Within LAK on r2SCAN geometries, an In atom (bonded to 6 O; 3.16 Å from the defect) at interstitial H (charge -1; as H on metal; nearest metals In at 1.9 Å, In at 1.9 Å, Ga at 2.6 Å, In at 3.2 Å and Ga at 3.3 Å) in amorphous indium-gallium oxide (2:1 In:Ga) (remark: such values missed their lab check, which had only other elements; a learned potential made the glass; usually not the lowest form at this charge; includes a lasting rearrangement of the glass) is found to have a quadrupole coupling C_Q of ¹¹⁵In of 135 MHz. An In atom (bonded to 5 O; to 6 O without the defect; 3.42 Å from the defect) at interstitial H (charge -1; as a hydroxyl; nearest metals In at 2.5 Å, In at 2.7 Å, In at 2.8 Å, In at 2.9 Å and In at 2.9 Å) in In2O3 in the amorphous phase was studied in LAK on r2SCAN geometries (remark: such values missed their lab check, which had only other elements; a learned potential made the glass; it may ionize in a larger cell; metals trap two of the electrons, and in HSE06 such forms are almost never as stable as charge +1; includes a lasting rearrangement of the glass; the sign means little, as η is near 1), where its quadrupole coupling C_Q of ¹¹⁵In equals -179 MHz. Within LAK on r2SCAN geometries, an In atom (bonded to 5 O; to 6 O without the defect; 2.57 Å from the defect) at an O vacancy (charge 0; the missing O was bonded to 4 In; nearest metals In at 1.8 Å, In at 2.1 Å, In at 2.4 Å, In at 2.6 Å and In at 3.8 Å) in amorphous In-Ga-Zn oxide (In:Ga:Zn = 3:1:1) (remark: such values missed their lab check, which had only other elements; a learned potential made the glass) is found to have a quadrupole coupling C_Q of ¹¹⁵In of -201 MHz. An In atom (bonded to 6 O; 3.03 Å from the defect) at interstitial H (charge -1; as H on metal; nearest metals In at 1.7 Å, In at 3.0 Å, Ga at 3.1 Å, Ga at 3.3 Å and Ga at 3.6 Å) in amorphous indium gallium zinc oxide with an atomic ratio of In:Ga:Zn = 2:3:1 was studied in HSE06 on r2SCAN geometries (remark: such values missed their lab check, which had only other elements; a learned potential made the glass; usually not the lowest form at this charge), where its quadrupole coupling C_Q of ¹¹⁵In equals 106 MHz. An In atom (bonded to 5 O; 3.94 Å from the defect) at an O vacancy (charge +2; the missing O was bonded to 4 In; nearest metals In at 1.8 Å, In at 2.4 Å, In at 2.9 Å, In at 3.0 Å and Zn at 3.2 Å) in amorphous indium-zinc oxide (5:1 In:Zn) was studied in HSE06 on r2SCAN geometries (remark: such values missed their lab check, which had only other elements; a learned potential made the glass), where its quadrupole coupling C_Q of ¹¹⁵In equals -291 MHz.